DFT results

HSE06 gives a Fe atom occupying an In lattice site in bixbyite In₂O₃ (charge +1, spin 2, on the In site with 6 O at a mean 2.19 Å, about C2 symmetry, nucleus: In with 6 O at 2.12 to 2.29 Å, 3.33 Å from the atom with the most spin, mean of 2 alike) (remark: the isotropic part lacks core polarization) a ¹¹⁵In hyperfine A-tensor eigenvalue with the smallest absolute value of 14.4 MHz, an A(¹¹⁵In) principal value (second largest in magnitude) of 14.4 MHz and a principal ¹¹⁵In hyperfine coupling constant of largest magnitude of 17.8 MHz.